Ta2MoCo intermetallic (P4/mmm) by EAM (force field) (remark: without LO-TO splitting) → highest phonon wavenumber at q = 0 (without LO–TO splitting) 211 1/cm
SrCa3TeS3 (Amm2) by r2SCAN → low-frequency dielectric constant 13.1
Li2ZnSnTe4 (I-42m) by HSE06 (remark: doubtful: it includes the strain energy of another functional's geometry) → ΔH_f -0.67 eV/atom
B5N2P2As (I-4m2), -3% uniaxial strain along [001] by r2SCAN → calculated E_g^dir 0.384 eV
Tl2PdCl3Br (Amm2), +1.6% uniaxial strain along [001] by PBEsol → low-frequency dielectric constant 13.2
KSnH (Ama2), -3% biaxial strain in the (001) plane, other dimensions held by N12-SX → calculated band-gap energy 0.89 eV
W2N (Pmmn) by mBEEF → near-Fermi-level density of states (DOS, window half-width ≈ 0.2 eV) 0.301 states/eV per atom
CsLi2TeBr (I4mm) by PBEsol → lowest ω_opt(Γ) (< 0 if imaginary) 49.99 1/cm, average ε_∞ 3.962, direction-averaged lattice contribution to the thermal conductivity at 300 K 0.685 W/(m·K), basal-plane (⊥ c) lattice thermal conductivity at T = 300 K 0.853 W/(m·K), κ_ph ∥ c at 300 K 0.350 W/(m·K), isotropic average of the lattice thermal conductivity tensor at 300 K in the absence of isotopic disorder 0.693 W/(m·K)